First-principles data

Crystal  Space group  Case  Method  Remark  Substitution energy E_sub [eV]
Pd3Ge4  R-3m  Co substituting for Pd (next to 7 Ge and 1 Pd), 1 in 12  BEEF-vdW  doubtful: it includes the strain energy of another functional's geometry  0.3
tetragonal SrRhAl4Si2  No. 123  Al-site Ga, 1 in 16  r²SCAN  -  0.3
Zn6STe5  Pm  Hg substituting for Zn (site 5 of 6), 1 in 12  vdW-DF-cx  doubtful: it includes the strain energy of another functional's geometry  0.9
trigonal HgZnTe2  No. 156  Te-site Cl (next to 4 Hg), 1 in 16  GGA-PBEsol  -  0.1
trigonal Cd4SSe3  No. 156  Cd-site Ag (site 3 of 8), 1 in 24  r²SCAN  -  2.0
KLaO2  P63/mmc  Ca substituting for K, 1 in 8  r²SCAN  -  0.5
Pt3In8Ga  Pm-3m  Ni substituting for Pt, 1 in 6  r²SCAN  -  1.3
In2Ga3P2As3  Cm  Ge substituting for In (next to 3 As and 1 P), 1 in 6  MACE-MPA-0 (machine-learned potential)  -  0.6
orthorhombic Sr2ZnSb2  No. 72  Sb-site Sn, 1 in 12  optB88-vdW  doubtful: it includes the strain energy of another functional's geometry  1.2
WC-type TaN  -  Ta-site Sc, 1 in 18  HSE  -  0.6
monoclinic AlNbO4  -  Nb-site Mn, 1 in 6  r²SCAN+rVV10  -  5.8
orthorhombic Ta5Si3  No. 69  Si-site Zn (9-fold site), 1 in 12  r²SCAN  doubtful  1.1